DFT results

PET-OMat-S (machine-learned potential) predicts that Pt3PdFe3 (R3) has a frequency of the lowest Γ-point optical mode (negative values denote imaginary frequencies) of 86.22 cm^-1.
PBEsol gives Heusler TiFe2Sn (Fm-3m) a frequency of the lowest Γ-point optical mode (negative values denote imaginary frequencies) of 236.2 cm^-1.
Tersoff (force field) predicts that monoclinic ordered Ge0.75Si0.25 (C2/m) (+2% strain applied along the [001] axis) has a frequency of the lowest Γ-point optical mode (negative values denote imaginary frequencies) of 111.9 cm^-1.
LDA gives Sn2GeSi (P-4m2) (at 3 GPa) a frequency of the lowest Γ-point optical mode (negative values denote imaginary frequencies) of 56.00 cm^-1.
rev-vdW-DF2 gives hexagonal antimony triiodide (P63) a frequency of the lowest Γ-point optical mode (negative values denote imaginary frequencies) of 36.36 cm^-1.
PBE predicts that rutile tin dioxide has a frequency of the lowest Γ-point optical mode (negative values denote imaginary frequencies) of 37.87 cm^-1.
PBE predicts that silicon-III (-1.5% (001) biaxial strain) has a frequency of the lowest Γ-point optical mode (negative values denote imaginary frequencies) of 153.4 cm^-1.
PET-OMAD-S (machine-learned potential) predicts that In2B2N3P (Amm2) (remark: doubtful: it relaxed to a cell whose proportions differ from the given one's by over 8%) has a frequency of the lowest Γ-point optical mode (negative values denote imaginary frequencies) of -372.5 cm^-1.
SevenNet-l3i5 (machine-learned potential) gives monoclinic Al3Ga2CuO8 (Cm) a frequency of the lowest Γ-point optical mode (negative values denote imaginary frequencies) of -42.55 cm^-1.
SevenNet-l3i5 (machine-learned potential) predicts that CdSiH3F3 (Pmmm) has a frequency of the lowest Γ-point optical mode (negative values denote imaginary frequencies) of -643.6 cm^-1.
r2SCAN predicts that B11 AgZr (-1.5% biaxial strain in (100), no Poisson relaxation) has a frequency of the lowest Γ-point optical mode (negative values denote imaginary frequencies) of 131.1 cm^-1.
SevenNet-l3i5 (machine-learned potential) gives trigonal ordered Cd0.25Zn0.75S0.5Se0.5 (P3m1) a frequency of the lowest Γ-point optical mode (negative values denote imaginary frequencies) of 34.25 cm^-1.
rigid-ion Morse (force field) gives orthorhombic ordered Sn0.5Ge0.5O2 (Cmmm) (+0.75% [100]/[001] shear strain) a frequency of the lowest Γ-point optical mode (negative values denote imaginary frequencies) of 166.6 cm^-1.
MACE-MPA-0+D3(BJ) (machine-learned potential) predicts that rhombohedral Sb2Se2Te (R-3m) has a frequency of the lowest Γ-point optical mode (negative values denote imaginary frequencies) of 61.17 cm^-1.
GFN1-xTB (tight binding) predicts that In6SbAs2P3 (P31m) (+1% biaxial strain in the (0001) plane) has a frequency of the lowest Γ-point optical mode (negative values denote imaginary frequencies) of 25.37 cm^-1.
PBE predicts that BaO2 (I4/mmm) (on the lattice of SrO2) has a frequency of the lowest Γ-point optical mode (negative values denote imaginary frequencies) of 204.9 cm^-1.